First-principles data

GaCr2NbC2 (P6_3/mmc) | r2SCAN | largest atom-resolved magnetic moment 1.88 Bohr magnetons | saturation magnetization 0.65 T | abs((N_↑ − N_↓)/(N_↑ + N_↓)) at EF 15 % | min(E_non-FM) − EFM 56 meV per magnetic atom
GeMoO4 (P-42_1m) | r2SCAN | largest atom-resolved magnetic moment 0.53 Bohr magnetons | saturation magnetization 0.00 T | abs((N_↑ − N_↓)/(N_↑ + N_↓)) at EF 39 % | min(E_non-FM) − EFM -37 meV per magnetic atom
CuSrSb2O5 (P-1) | r2SCAN | volume per atom 15.8 A^3/atom
NbWFe4 (P63mc), (10-10) surface | r2SCAN | specific surface energy 2.79 J/m²
NiHfH3 (Cmcm) | r2SCAN | heat of formation -0.43 eV per atom
WRu2O7 (P2_1/c) | r2SCAN+rVV10 | ρ_calc 7.48 g/cm3 | formation energy ΔEcp relative to the most competing phases 46 meV/atom | E_coh 5.80 eV per atom | total DOS at the Fermi energy 0.24 per eV per atom
vanadium sesquioxide (Ibca) | r2SCAN+U | largest atom-resolved magnetic moment 1.54 Bohr magnetons | saturation magnetization 0.00 T | min(E_non-FM) − EFM -3.1 meV per magnetic atom [observed: V2O3 (monoclinic, C2/c): ordered moment 1.2 μB (for V, neutron diffraction)]
Zr2CO6 (P-1) | r2SCAN+rVV10 | formation energy ΔEcp relative to the most competing phases 44 meV/atom
ZnGeO2 (Pca2_1) | PET-MAD, harmonic, on a structure that the potential relaxed and DFT didn't | MLIP-predicted lowest ω_opt(Γ) (< 0 if imaginary) 67 1/cm | highest Γ-point phonon frequency without LO-TO splitting (machine-learning potential) 732 1/cm | lowest phonon frequency at cell-doubling wavevectors from a machine-learning potential (negative if imaginary) 45 1/cm | frequency of the most unstable phonon mode with a machine-learned interatomic potential (negative, or 0 if all modes are stable) 0 1/cm | MLIP maximum phonon frequency 737 1/cm | average vibrational frequency calculated with a machine-learned force field 323 1/cm
InScBa3N4 (Pmm2) | r2SCAN | ρ_calc 4.94 g/cm3 | formation energy ΔEcp relative to the most competing phases 178 meV/atom | E_coh 4.34 eV per atom | total DOS at the Fermi energy 0.30 per eV per atom
FeCoHoCl7 (C2/m) | r2SCAN+U+rVV10 (remark: 4f moments left out; the magnetic order is undecided) | largest atom-resolved magnetic moment 3.59 Bohr magnetons | saturation magnetization 0.00 T | min(E_non-FM) − EFM 0.0 meV per magnetic atom
TiScSbO6 (P2_1/c) | r2SCAN+rVV10 | ρ_calc 5.16 g/cm3 | formation energy ΔEcp relative to the most competing phases -4 meV/atom | E_coh 6.10 eV per atom
Y2Mo2O7 (Fd-3m), double counting: following, bands: pbesol, kelvin: 600 | PBEsol+DMFT at 600 K, paramagnetic | PM-phase electronic gap within DMFT 0.0 eV | DMFT quasiparticle mass enhancement m*/mb 4.62 | Sommerfeld parameter γ per f.u. in dynamical mean-field theory (DMFT) 121.7 mJ/(mol K²) | maximum persistent local moment μ_loc (one Cartesian component, paramagnetic DMFT) 1.69 Bohr magnetons | largest single-axis instantaneous local moment from dynamical mean-field theory 2.15 Bohr magnetons
Fe2Ni (I4/mmm) | PBEsol | heat of formation 0.02 eV per atom
NbLuO3 (Ima2) | r2SCAN | computed direct band gap 1.68 eV
In3LaO6 (P2_1/c) | r2SCAN | ρ_calc 6.99 g/cm3 | formation energy ΔEcp relative to the most competing phases 20 meV/atom
In2Sr3N4 (I4_1/acd), ISPIN = 1 | r2SCAN | volume per atom 18.1 A^3/atom
AuFeCs2Cl6 (I4/mmm) | r2SCAN+U+rVV10 | heat of formation -1.43 eV per atom
Zr2Co2In (P4/mbm), (100) surface | r2SCAN | specific surface energy 1.94 J/m²
K3MnO3 (P21/c) | r2SCAN | shear modulus 19 GPa | tensile modulus 50 GPa
Ti4GeSi7 (P-1) | r2SCAN | shear modulus 110 GPa | tensile modulus 259 GPa
CoYSi (20-23) surface (P6_3/mmc) | r2SCAN | specific surface energy 1.45 J/m²
AlMnBO5 (P-1) | r2SCAN+U | largest atom-resolved magnetic moment 2.57 Bohr magnetons | saturation magnetization 0.00 T | min(E_non-FM) − EFM -25 meV per magnetic atom
Ru3Si (Pmma) | r2SCAN | net magnetic moment μ 0.00 μB per atom